ωB97M-V//ωB97X-D3(BJ) gives the gas-phase dissociative ionization e⁻ + Cr(CO)4(N2) → Cr(CO)4⁺ + N2 + 2 e⁻ (remark: far from the other functionals; a ground state's spin is unsure) a reaction threshold energy from thermochemistry at 0 K of 7.05 eV.
ωB97M-V//ωB97X-D3(BJ) predicts that the gas-phase ion-pair formation e⁻ + SeCl(NEt2) → SeCl⁻ + NEt2⁺ (rearranged) + e⁻ (remark: not checked against measurements) has a reaction threshold energy from thermochemistry at 0 K of 4.97 eV.
r²SCAN-D4//ωB97X-D3(BJ) predicts that the gas-phase dissociative electron attachment e⁻ + Mn(iPr-amd)2 → Mn(iPr-amd)⁻ + iPr-amd (iPr-amd: N,N'-diisopropylacetamidinato) (remark: not checked against measurements) has a reaction threshold energy from thermochemistry at 0 K of 3.64 eV.
PBE0-D3(BJ)//ωB97X-D3(BJ) predicts that the gas-phase dissociative ionization e⁻ + Pd(OH)(hfac) → Pd(hfac)⁺ + OH + 2 e⁻ (hfac: hexafluoroacetylacetonato) (remark: not checked against measurements) has a reaction threshold energy from thermochemistry at 0 K of 10.98 eV.
ωB97M-V//ωB97X-D3(BJ) gives the gas-phase dissociative electron attachment e⁻ + WCl5(NMe3) → WCl4(NMe3)⁻ + Cl (remark: not checked against measurements; far from the other functionals) a reaction threshold energy from thermochemistry at 0 K of 0.35 eV.
ωB97M-V//ωB97X-D3(BJ) predicts that the gas-phase ion-pair formation e⁻ + Ru(vtms)(CO)3 → Ru(vtms)(CO)2⁻ + CO⁺ + e⁻ (vtms: vinyltrimethylsilane) (remark: not checked against measurements) has a reaction threshold energy from thermochemistry at 0 K of 14.05 eV.
PBE0-D3(BJ)//ωB97X-D3(BJ) predicts that the gas-phase dissociative ionization e⁻ + SiBr(NMe2) → SiBr + NMe2⁺ (rearranged) + 2 e⁻ (remark: not checked against measurements) has a reaction threshold energy from thermochemistry at 0 K of 9.74 eV.
ωB97M-V//ωB97X-D3(BJ) predicts that the gas-phase ion-pair formation e⁻ + WCl5(NEt2) → WCl5⁻ + NEt2⁺ (rearranged) + e⁻ (remark: not checked against measurements; far from the other functionals) has a reaction threshold energy from thermochemistry at 0 K of 3.43 eV.
CCSD(T)//ωB97X-D3(BJ) gives the gas-phase electron-impact dissociative ionization e + C2F5CH2OH → CF3CF2CHOH⁺ + H + 2e (parent molecule: 2,2,3,3,3-pentafluoro-1-propanol) a reaction threshold energy from thermochemistry at 0 K of 12.21 eV.
CCSD(T)//ωB97X-D3(BJ) gives the gas-phase dissociative electron attachment e⁻ + WCp(NO) → WCp + NO⁻ (remark: not checked against measurements; some of this molecule's thresholds have a large triples correction; a ground state's spin is unsure; a structure keeps a stray imaginary mode) a reaction threshold energy from thermochemistry at 0 K of 3.80 eV.
PBE0-D3(BJ)//ωB97X-D3(BJ) predicts that the gas-phase dissociative ionization e⁻ + Mn(SiH3)(CO)5 → Mn(CO)5 + SiH3⁺ + 2 e⁻ (remark: not checked against measurements) has a reaction threshold energy from thermochemistry at 0 K of 10.75 eV.
B2GP-PLYP-D3(BJ)//ωB97X-D3(BJ) gives the gas-phase dissociative ionization e⁻ + NbPhCl4 → NbCl4 + Ph⁺ + 2 e⁻ (remark: not checked against measurements) a reaction threshold energy from thermochemistry at 0 K of 10.53 eV.
ωB97M-V//ωB97X-D3(BJ) gives the gas-phase dissociative electron attachment e⁻ + Pt(OH)(dmap) → Pt(dmap) + OH⁻ (dmap: 1-dimethylamino-2-propoxo) (remark: not checked against measurements) a reaction threshold energy from thermochemistry at 0 K of 2.24 eV.
CCSD(T)//ωB97X-D3(BJ) gives the gas-phase dissociative electron attachment e⁻ + Y(NMe2)2(OH) → Y(NMe2)(OH)⁻ + NMe2 (remark: not checked against measurements) a reaction threshold energy from thermochemistry at 0 K of 2.64 eV.
CCSD(T)//ωB97X-D3(BJ) predicts that the gas-phase dissociative ionization e⁻ + PdCp(OH) → Pd(OH) + Cp⁺ + 2 e⁻ (remark: not checked against measurements; a ground state's spin is unsure) has a reaction threshold energy from thermochemistry at 0 K of 10.82 eV.
r²SCAN-D4//ωB97X-D3(BJ) predicts that the gas-phase dissociative electron attachment e⁻ + SbMe2Ph → SbMePh⁻ + CH3 (remark: not checked against measurements) has a reaction threshold energy from thermochemistry at 0 K of 0.97 eV.